compound, space group, functional, remark, mixing energy relative to RbKSe3 and CsKSe3 in the P1 structure [meV/atom]
monoclinic Cs1 K2 Rb1 Se6, Cm, PBE+D3(BJ), doubtful: it includes the strain energy of another functional's geometry, -4.756